Calculated properties

Crystal & Space group & Functional & Result \\
\hline
copper manganese bromide CuMn5Br12 & C2/m, monoclinic & r2SCAN+U+rVV10 & electron occupation of the 3d subshell per copper atom 9.5; normalized first moment of the occupied Cu 3d projected density of states about the VBM -2.30 eV; electron occupation of the 3d subshell per manganese atom 5.2; normalized first moment of the occupied Mn 3d projected density of states about the VBM -3.39 eV; electron occupation of the 4p subshell per bromine atom 5.5; normalized first moment of the occupied Br 4p projected density of states about the VBM -2.40 eV \\
NaNiHP2O7 & P-1, triclinic & r2SCAN+U shifted to the HSE06 gap & long-wavelength limit of the optical refractive index n∞ 1.63; high-frequency dielectric constant ε∞ 2.66; n(589 nm) 1.64; birefringence in the long-wavelength limit 0.048; Δn(589 nm) 0.050; Abbe value 71 \\
Magnéli phase V6O11 & - & r2SCAN+U & elastic constant C11 333 GPa; elastic constant C12 147 GPa; elastic constant C13 132 GPa; elastic constant C22 355 GPa; elastic constant C23 110 GPa; elastic constant C33 330 GPa \\
C10H24Br2GeP2 & C2/c, monoclinic & r2SCAN+rVV10 & Bader partial charge averaged over Ge sites 0.67 e; Bader partial charge averaged over C sites -0.38 e; Bader partial charge averaged over P sites 1.70 e; Bader partial charge averaged over H sites 0.04 e; Bader partial charge averaged over Br sites -0.65 e \\